Computed values

Within HSE06, Be on Ge's site in Ge4SeS3 (space group P-1) (an ordered alloy, on the 2i site with 3 S neighbours at a mean 2.44 Å) (remark: this charge state isn't settled) is found to have a nearest-neighbor Be-S distance (charge state 0) of 2.01 Å, a Δr(Be) from the lattice site, q = 0 of 0.96 Å, a nearest-neighbor Be-S distance (charge state -2) of 2.11 Å and a Δr(Be) from the lattice site, q = -2 of 0.44 Å.